Simulation summary

crystal; symmetry; case; functional; remark; result
SnTaTi2; P42/mmc; ε_biax = +1% in the (001) plane; HLE17; -; electronic density of states near the Fermi level (within about 0.2 eV) 1.828 states/eV per atom
Mo5Nb2; I4/mmm; -0.8% uniaxial strain parallel to [110]; SG4; -; electronic density of states near the Fermi level (within about 0.2 eV) 0.538 states/eV per atom
GaPW; C2; ε_biax = +1.5% in the (001) plane; PBEsol; doubtful: it relaxed to a cell whose proportions differ from the given one's by over 8%; "electronic density of states near the Fermi level (within about 0.2 eV) 0.281 states/eV per atom; energy relative to the unstrained structure 4.944 meV/atom; average of the two in-plane principal stresses (tension taken as positive) 3.847 GPa"
Hf3Pt; Cmcm; -; N12; -; electronic density of states near the Fermi level (within about 0.2 eV) 1.127 states/eV per atom
CdLiYb; P-6m2; -3% uniaxial strain parallel to [11-20]; rMS-RPBEl; -; electronic density of states near the Fermi level (within about 0.2 eV) 0.671 states/eV per atom
GaPd5Zr; P4/mmm; +2% uniaxial strain parallel to [001]; PBEsol; -; "electronic density of states near the Fermi level (within about 0.2 eV) 0.185 states/eV per atom; energy relative to the unstrained structure 2.259 meV/atom; stress along the uniaxial loading direction (positive for tension) 2.367 GPa"
Al3Ir; P63/mmc; -; HSE06; -; electronic density of states near the Fermi level (within about 0.2 eV) 0.162 states/eV per atom
HfNZr2; Cmc21; -; PBEsol; -; electronic density of states near the Fermi level (within about 0.2 eV) 0.664 states/eV per atom